crystal & space group & method & result \\
\hline
yttrium silver hafnium telluride (Y₃Ag₃HfTe₈) & R3̄m & r2SCAN+rVV10 & shortest Hf–Te bond length 2.93 angstrom; shortest Ag–Te bond length 3.02 angstrom; shortest Y–Te bond length 3.07 angstrom \\
ScMgZr4 & P21/m & DFT (r2SCAN) & minimum Zr–Zr interatomic distance 3.04 angstrom; shortest Sc–Mg bond length 3.17 angstrom; shortest Sc–Zr bond length 3.17 angstrom \\
Sr₃Zn₃Al intermetallic & C2/m & DFT (r2SCAN) & minimum Zn–Zn interatomic distance 2.61 angstrom; shortest Zn–Al bond length 2.65 angstrom; shortest Sr–Zn bond length 3.24 angstrom \\
SrVRh2 & P4/mmm & DFT (r2SCAN) & shortest V–Rh bond length 2.58 angstrom; minimum Sr–Sr interatomic distance 3.08 angstrom \\
C2 Sb2 Ti3 V1 & P3m1 & DFT (r2SCAN) & shortest V–C bond length 2.10 angstrom; shortest Ti–C bond length 2.14 angstrom; shortest V–Sb bond length 2.76 angstrom; shortest Ti–Sb bond length 2.88 angstrom \\
sodium calcium rhodium oxide (Na₃Ca₂RhO₆) & C2/m & DFT (r2SCAN) & shortest Rh–O bond length 1.94 angstrom; shortest Ca–O bond length 2.31 angstrom; shortest Na–O bond length 2.34 angstrom \\
Sc₃Mg₂Ru intermetallic & P4/mmm & DFT (r2SCAN) & shortest Sc–Ru bond length 2.75 angstrom; shortest Sc–Mg bond length 3.18 angstrom \\
rhodium platinum antimonide (Rh₂Pt₄Sb) & C2/m & DFT (r2SCAN) & minimum Pt–Pt interatomic distance 2.72 angstrom; shortest Rh–Sb bond length 2.74 angstrom \\
lanthanum cobalt ruthenium boride (LaCoRuB₂) & I4̄m2 & DFT (r2SCAN) & shortest Co–B bond length 2.05 angstrom; shortest Ru–B bond length 2.05 angstrom; shortest La–Co bond length 3.17 angstrom \\
Cs3Cu2CdBr9 & P-3m1 & r2SCAN+rVV10 & shortest Cu–Br bond length 2.58 angstrom; shortest Cd–Br bond length 2.75 angstrom; shortest Cs–Br bond length 3.70 angstrom \\
YMn₄Ga₄Al₄ intermetallic & I4/mmm & DFT (r2SCAN) & shortest Mn–Al bond length 2.56 angstrom; shortest Mn–Ga bond length 2.67 angstrom; shortest Y–Ga bond length 2.96 angstrom \\
gold tin telluride (Au₂SnTe₃) & C2/m & r2SCAN+rVV10 & shortest Au–Sn bond length 2.66 angstrom; shortest Au–Te bond length 2.67 angstrom \\
rubidium gadolinium magnesium telluride (RbGdMgTe₃) & Cmcm & r2SCAN+rVV10 & shortest Mg–Te bond length 2.75 angstrom; shortest Gd–Te bond length 3.13 angstrom; shortest Rb–Te bond length 3.66 angstrom \\
Cu1 Fe1 In2 Ir2 Ti2 & P4̄m2 & DFT (r2SCAN) & shortest Ti–Fe bond length 2.69 angstrom; shortest Ti–Ir bond length 2.69 angstrom; shortest Cu–In bond length 2.70 angstrom; shortest Ir–In bond length 2.70 angstrom \\
Pd₇CuAg₄ intermetallic & P3̄m1 & DFT (r2SCAN) & shortest Pd–Cu bond length 2.60 angstrom; minimum Ag–Ag interatomic distance 2.79 angstrom; minimum Pd–Pd interatomic distance 2.79 angstrom \\
cesium indium oxide (CsInO₂) & Pna2₁ & DFT (r2SCAN) & shortest In–O bond length 2.05 angstrom; shortest Cs–O bond length 2.98 angstrom \\
barium gold sulfide (Ba₄AuS₃) & Pmmm & r2SCAN+rVV10 & shortest Ba–S bond length 3.15 angstrom; shortest Ba–Au bond length 3.21 angstrom \\
thallium copper fluoride (Tl₃CuF₆) & I4/mmm & r2SCAN+U & shortest Cu–F bond length 1.93 angstrom; shortest Tl–F bond length 2.31 angstrom \\
CsReO2Cl4 & P21/c & DFT (r2SCAN) & shortest Re–O bond length 1.69 angstrom; shortest Re–Cl bond length 2.31 angstrom; shortest Cs–Cl bond length 3.52 angstrom \\
ordered Sc₃SiSe₁.₅S₀.₅ & C2/m & DFT (r2SCAN) & shortest Sc–Si bond length 2.61 angstrom; shortest Sc–S bond length 2.66 angstrom; shortest Sc–Se bond length 2.75 angstrom \\
C2 Ga1 Hf4 Te1 & P6̄m2 & DFT (r2SCAN) & shortest Hf–C bond length 2.30 angstrom; shortest Hf–Te bond length 2.91 angstrom; shortest Hf–Ga bond length 2.94 angstrom \\
C16H11MnMoO9S2 & P-1 & r2SCAN+rVV10 & shortest H–C bond length 1.08 angstrom; shortest C–O bond length 1.15 angstrom; minimum C–C interatomic distance 1.33 angstrom; shortest Mn–C bond length 1.76 angstrom; shortest C–S bond length 1.78 angstrom; shortest Mo–C bond length 1.99 angstrom \\
B1 Rh3 Si1 & P2₁/m & DFT (r2SCAN) & shortest Rh–B bond length 2.04 angstrom; shortest Rh–Si bond length 2.37 angstrom \\
As1 Co1 O6 Pt1 & P3̄1c & r2SCAN+U & shortest As–O bond length 1.84 angstrom; shortest Pt–O bond length 1.98 angstrom; shortest Co–O bond length 2.09 angstrom \\
Nb₂Co₃Ir₃ intermetallic & Amm2 & DFT (r2SCAN) & minimum Co–Co interatomic distance 2.57 angstrom; shortest Co–Ir bond length 2.60 angstrom; shortest Nb–Ir bond length 2.61 angstrom; shortest Nb–Co bond length 2.62 angstrom \\
C₁₄H₁₉NO₂ & P2₁ & r2SCAN+rVV10 & shortest H–O bond length 0.99 angstrom; shortest H–N bond length 1.01 angstrom; shortest C–H bond length 1.08 angstrom; shortest C–O bond length 1.23 angstrom; minimum C–C interatomic distance 1.34 angstrom \\
ScPtAl intermetallic & Pnma & DFT (r2SCAN) & shortest Pt–Al bond length 2.54 angstrom; shortest Sc–Pt bond length 2.72 angstrom \\
Ge1 N1 Ti2 & R3̄m & DFT (r2SCAN) & shortest Ti–N bond length 2.08 angstrom; shortest Ti–Ge bond length 2.75 angstrom \\
PdPt₅Sn₂ intermetallic & Pbam & DFT (r2SCAN) & shortest Pd–Sn bond length 2.83 angstrom; shortest Pt–Sn bond length 2.83 angstrom; minimum Pt–Pt interatomic distance 2.84 angstrom \\
Ba1 Cu1 Na2 O8 V2 & C2/c & r2SCAN+U & shortest V–O bond length 1.69 angstrom; shortest Cu–O bond length 1.95 angstrom; shortest Na–O bond length 2.32 angstrom; shortest Ba–O bond length 2.72 angstrom \\
ordered LaNi₂As₁.₅P₀.₅ & P4̄m2 & DFT (r2SCAN) & shortest Ni–As bond length 2.34 angstrom; shortest Ni–P bond length 2.34 angstrom; shortest La–As bond length 3.14 angstrom \\
Y6C3Te & P21/m & DFT (r2SCAN) & shortest Y–C bond length 2.41 angstrom; shortest Y–Te bond length 3.03 angstrom \\